α-As2Te3, temperature: 300
functional: Boltzmann equation in PET-MAD, on a structure that the potential relaxed and DFT didn't
share of the lattice thermal conductivity that is tunnelling between modes at 300 K by the Boltzmann equation in a learned potential: 6.40 %
share of the heat-carrying phonons' scattering that is by four-phonon collisions at 300 K by the Boltzmann equation in a learned potential: 9.9 %
free path beyond which half of the heat is carried at 300 K by the Boltzmann equation in a learned potential: 10.9 nm
lattice thermal conductivity along a at 300 K by the Boltzmann equation in a learned potential: 0.41 W/(m K)
lattice thermal conductivity along b at 300 K by the Boltzmann equation in a learned potential: 2.93 W/(m K)
lattice thermal conductivity along c at 300 K by the Boltzmann equation in a learned potential: 0.62 W/(m K)
observed: thermal conductivity 0.025 W/(cm K) (300 K, lattice part), thermal conductivity 2.5 W/(m K) (298 K)